## gas-phase dissociative ionization e⁻ + EtOH → OEt⁺ (rearranged) + H + 2 e⁻, parent molecule: ethanol
ωB97M-V//ωB97X-D3(BJ) results
thermochemical reaction threshold ΔE(0 K): 10.60 eV

## I-loss channel forming AsOI⁻ in DEA to gaseous AsOI<sub>2</sub>
B2GP-PLYP-D3(BJ)//ωB97X-D3(BJ) results
remark: not checked against measurements
thermochemical reaction threshold ΔE(0 K): -1.59 eV

## F-loss channel forming TaH<sub>2</sub>⁻ in DEA to gaseous TaH<sub>2</sub>F
r2SCAN-D4//ωB97X-D3(BJ) results
remark: not checked against measurements; a ground state's spin is unsure
thermochemical reaction threshold ΔE(0 K): 6.11 eV

## the gas-phase dissociative electron attachment e⁻ + BCl(NH2)2 → BCl(NH2)⁻ + NH2
PBE0-D3(BJ)//ωB97X-D3(BJ) results
remark: not checked against measurements
thermochemical reaction threshold ΔE(0 K): 4.87 eV

## gas-phase DEA reaction HfCl<sub>2</sub>(OH) + e⁻ → HfCl(OH) + Cl⁻
B2GP-PLYP-D3(BJ)//ωB97X-D3(BJ) results
remark: not checked against measurements; the spin-orbit correction may lower a closed shell slightly too much
thermochemical reaction threshold ΔE(0 K): 1.63 eV

## the gas-phase dissociative electron attachment e⁻ + TiF2(OH) → TiF2 + OH⁻
CCSD(T)//ωB97X-D3(BJ) results
remark: not checked against measurements
thermochemical reaction threshold ΔE(0 K): 3.58 eV

## the gas-phase dissociative electron attachment e⁻ + SiH4 → SiH3 + H⁻
CCSD(T)//ωB97X-D3(BJ) results
remark: not checked against measurements
thermochemical reaction threshold ΔE(0 K): 3.17 eV

## gas-phase dissociative ionization e⁻ + Ir(acac)(chd) → Ir(acac) + chd⁺ + 2 e⁻, acac: acetylacetonato, chd: 1,3-cyclohexadiene
ωB97M-V//ωB97X-D3(BJ) results
remark: not checked against measurements
thermochemical reaction threshold ΔE(0 K): 12.15 eV